Simulation summary

r²SCAN+rVV10 gives one triplet O2 molecule in organosilicate glass (SiCOH) with 25% of its bridges as Si-CH2-Si (Si32C16O48H32 model) (at one cell's bottleneck, in a ring of 7 Si and 7 O atoms, centred 2.43 Å from the nearest atom of the undisturbed glass, closest contact O to O 2.67 Å, at the transition state) (remark: the glass is a bond-switching model; the search can miss sites where the gas takes an electron or reacts) a maximum guest harmonic frequency in the frozen-host approximation of 1630 cm^-1, a rigid-host harmonic frequency ω of guest mode 2 (in descending order of frequency) of 220 cm^-1, a 3rd largest harmonic wavenumber of the guest species with the host immobilized of 200 cm^-1, a 4th highest harmonic eigenfrequency of the guest with the glass immobilised of 170 cm^-1 and a 5th highest harmonic eigenfrequency of the guest with the glass immobilised of 150 cm^-1. r²SCAN+rVV10 predicts that one H2O molecule in normal-density amorphous SiO2 generated by bond switching (guest stationary in the most stable position of one cell, its centre 2.11 Å from the nearest atom of the empty glass, nearest guest–host pair H–O at 1.83 Å) (remark: the glass is a bond-switching model) has a maximum guest harmonic frequency in the frozen-host approximation of 3680 cm^-1, a rigid-host harmonic frequency ω of guest mode 2 (in descending order of frequency) of 3420 cm^-1, a 3rd largest harmonic wavenumber of the guest species with the host immobilized of 1590 cm^-1, a 4th highest harmonic eigenfrequency of the guest with the glass immobilised of 890 cm^-1, a 5th highest harmonic eigenfrequency of the guest with the glass immobilised of 640 cm^-1 and a 6th highest harmonic eigenfrequency of the guest with the glass immobilised of 560 cm^-1. r²SCAN+rVV10 predicts that one NH3 molecule in borophosphosilicate glass (BPSG) with 3 B and 2 P atoms per 14 Si atoms (Si28B6P4O75 cell) (transition-state geometry, one cell's bottleneck, ring composition 8 Si, 1 B, 2 P, 11 O, center 2.25 Å from the nearest unperturbed host atom, shortest guest–host distance 2.10 Å (H–O)) (remark: the glass is a bond-switching model; the barrier is only a lower bound for its path; a lower path may be missing) has a maximum guest harmonic frequency in the frozen-host approximation of 3640 cm^-1, a rigid-host harmonic frequency ω of guest mode 2 (in descending order of frequency) of 3590 cm^-1, a 3rd largest harmonic wavenumber of the guest species with the host immobilized of 3470 cm^-1, a 4th highest harmonic eigenfrequency of the guest with the glass immobilised of 1640 cm^-1, a 5th highest harmonic eigenfrequency of the guest with the glass immobilised of 1600 cm^-1 and a 6th highest harmonic eigenfrequency of the guest with the glass immobilised of 1010 cm^-1. r²SCAN+rVV10 predicts that one H2O molecule in amorphous Si4O5N2 (at one cell's bottleneck, in a ring of 8 Si, 3 N and 5 O atoms, centred 2.07 Å from the nearest atom of the undisturbed glass, closest contact H to O 1.73 Å, at the transition state) (remark: a learned potential made the glass; for the intact gas, which may also react with the glass; a lower path may be missing) has a maximum guest harmonic frequency in the frozen-host approximation of 3670 cm^-1, a rigid-host harmonic frequency ω of guest mode 2 (in descending order of frequency) of 3590 cm^-1, a 3rd largest harmonic wavenumber of the guest species with the host immobilized of 1670 cm^-1, a 4th highest harmonic eigenfrequency of the guest with the glass immobilised of 730 cm^-1, a 5th highest harmonic eigenfrequency of the guest with the glass immobilised of 660 cm^-1 and a 6th highest harmonic eigenfrequency of the guest with the glass immobilised of 430 cm^-1. r²SCAN+rVV10 predicts that one H2 molecule in amorphous organosilicate dielectric (SiCOH) averaging 0.33 methyl groups per silicon atom (simulated as Si30C10O55H30) (TS at the bottleneck of a single cell, center 2.11 Å from the nearest atom of the guest-free glass, closest contact d(H···H) = 2.25 Å) (remark: the glass is a bond-switching model; the top is approximate, as no saddle converged) has a maximum guest harmonic frequency in the frozen-host approximation of 4440 cm^-1, a rigid-host harmonic frequency ω of guest mode 2 (in descending order of frequency) of 560 cm^-1, a 3rd largest harmonic wavenumber of the guest species with the host immobilized of 340 cm^-1, a 4th highest harmonic eigenfrequency of the guest with the glass immobilised of 280 cm^-1 and a 5th highest harmonic eigenfrequency of the guest with the glass immobilised of 140 cm^-1. r²SCAN+rVV10 predicts that one HCl molecule in porous methylated silica glass (SiCOH) containing two CH3 groups per three Si (modeled by Si27C18O45H54) (guest stationary in the most stable position of one cell, its centre 3.08 Å from the nearest atom of the empty glass, nearest guest–host pair H–O at 1.89 Å) (remark: the glass is a bond-switching model) has a maximum guest harmonic frequency in the frozen-host approximation of 2640 cm^-1, a rigid-host harmonic frequency ω of guest mode 2 (in descending order of frequency) of 510 cm^-1, a 3rd largest harmonic wavenumber of the guest species with the host immobilized of 410 cm^-1, a 4th highest harmonic eigenfrequency of the guest with the glass immobilised of 90 cm^-1, a 5th highest harmonic eigenfrequency of the guest with the glass immobilised of 50 cm^-1 and a 6th highest harmonic eigenfrequency of the guest with the glass immobilised of 20 cm^-1. r²SCAN+rVV10 predicts that one He atom in amorphous SiOCN with 11 at.% H (Si40O40N18C10H14 model) (at one cell's bottleneck, in a ring of 9 Si, 1 C, 3 N and 5 O atoms, centred 2.14 Å from the nearest atom of the undisturbed glass, closest contact He to H 2.19 Å, at the transition state) (remark: the glass is a bond-switching model) has a maximum guest harmonic frequency in the frozen-host approximation of 460 cm^-1 and a rigid-host harmonic frequency ω of guest mode 2 (in descending order of frequency) of 140 cm^-1. r²SCAN+rVV10 gives one Ne atom in organosilicate glass (SiCOH) with CH3/Si = 1 (Si22C22O33H66 model) (TS geometry at one supercell's bottleneck, centred 1.28 Å from the nearest atom of the empty host, with a closest Ne–H contact of 2.22 Å) (remark: the glass is a bond-switching model) a maximum guest harmonic frequency in the frozen-host approximation of 160 cm^-1 and a rigid-host harmonic frequency ω of guest mode 2 (in descending order of frequency) of 110 cm^-1. r²SCAN+rVV10 predicts that one H2 molecule in amorphous SiC:H dielectric whose H atomic fraction is 42% (represented by Si40C44H60) (static geometry at the minimum-energy site of one simulation cell, centre 2.37 Å from the closest atom of the guest-free glass, closest contact H···H = 2.32 Å) (remark: the glass is a bond-switching model) has a maximum guest harmonic frequency in the frozen-host approximation of 4350 cm^-1, a rigid-host harmonic frequency ω of guest mode 2 (in descending order of frequency) of 300 cm^-1, a 3rd largest harmonic wavenumber of the guest species with the host immobilized of 230 cm^-1, a 4th highest harmonic eigenfrequency of the guest with the glass immobilised of 160 cm^-1 and a 5th highest harmonic eigenfrequency of the guest with the glass immobilised of 120 cm^-1. r²SCAN+rVV10 gives one Ar atom in P-doped amorphous SiO2 (PSG) with eight Si atoms for every P atom (simulation cell Si32P4O74) (guest stationary in the most stable position of one cell, its centre 2.88 Å from the nearest atom of the empty glass, nearest guest–host pair Ar–O at 2.95 Å) (remark: the glass is a bond-switching model) a maximum guest harmonic frequency in the frozen-host approximation of 130 cm^-1, a rigid-host harmonic frequency ω of guest mode 2 (in descending order of frequency) of 100 cm^-1 and a 3rd largest harmonic wavenumber of the guest species with the host immobilized of 50 cm^-1. r²SCAN+rVV10 predicts that one CO2 molecule in hydrogenated a-SiCN containing 21 atom % H (Si46N32C26H28 supercell) (guest stationary in the most stable position of one cell, its centre 2.15 Å from the nearest atom of the empty glass, nearest guest–host pair O–H at 2.18 Å) (remark: the glass is a bond-switching model; for the intact gas, which may also react with the glass) has a maximum guest harmonic frequency in the frozen-host approximation of 2400 cm^-1, a rigid-host harmonic frequency ω of guest mode 2 (in descending order of frequency) of 1350 cm^-1, a 3rd largest harmonic wavenumber of the guest species with the host immobilized of 620 cm^-1, a 4th highest harmonic eigenfrequency of the guest with the glass immobilised of 590 cm^-1, a 5th highest harmonic eigenfrequency of the guest with the glass immobilised of 150 cm^-1 and a 6th highest harmonic eigenfrequency of the guest with the glass immobilised of 140 cm^-1. r²SCAN+rVV10 gives one HF molecule in hydrogenated amorphous silicon carbonitride (SiCN:H) with 39% H (modelled as Si36N22C28H54) (at one cell's bottleneck, centred 1.35 Å from the nearest atom of the undisturbed glass, closest contact H to N 1.97 Å, at the transition state) (remark: the glass is a bond-switching model; for the intact gas, which may also react with the glass; what the saddle joins is unconfirmed; the barrier is only a lower bound for its path; a lower path may be missing) a maximum guest harmonic frequency in the frozen-host approximation of 3530 cm^-1, a rigid-host harmonic frequency ω of guest mode 2 (in descending order of frequency) of 720 cm^-1, a 3rd largest harmonic wavenumber of the guest species with the host immobilized of 570 cm^-1, a 4th highest harmonic eigenfrequency of the guest with the glass immobilised of 240 cm^-1 and a 5th highest harmonic eigenfrequency of the guest with the glass immobilised of 160 cm^-1.